GGA-PBEsol predicts that copper at a Σ7 (0001) twist boundary in hexagonal close-packed ruthenium (0.75 solute atoms per nm²) (remark: the same calculation in r2SCAN missed its lab check) has a segregation energy from its most stable site in bulk Ru (negative if bound) (most stable site) of -0.58 eV.